PET-OMat-S (machine-learned potential) gives Y6ScAlN8 (space group C2/m) a ΔHf of -1.6 eV per atom.
PBE+D3(BJ) predicts that InBi (space group P4/nmm) (+1.2% uniaxial strain along [001]) (remark: doubtful: the pseudopotential, basis or grid may have caused an error; without LO-TO splitting) has a highest phonon wavenumber at q = 0 (without LO–TO splitting) of 127 cm-1.